We ran HSE06 (partly with r²SCAN force constants) + T-matrix and Boltzmann transport on Li incorporated on the Si sublattice in 4H-SiC [P6<sub>3</sub>mc] (4H phase, k-type Si position, uncharged, 3 unpaired e⁻, defect conc. 1E20/cm3, directional avg.) (remark: the same calculation in r2SCAN missed its lab check; leaves out scattering by the defect's spin or reorientation; the change in the bonds probably reaches beyond the atoms calculated; from a small supercell, whose images affect the defect strongly) and found that its κ<sub>L</sub> (300 K, boundary MFP 20 nm) is 23.8 W/mK, its κ<sub>L</sub> (300 K, boundary MFP 100 nm) is 48.5 W/mK and its κ<sub>L</sub> (300 K, boundary MFP 1000 nm) is 88.9 W/mK.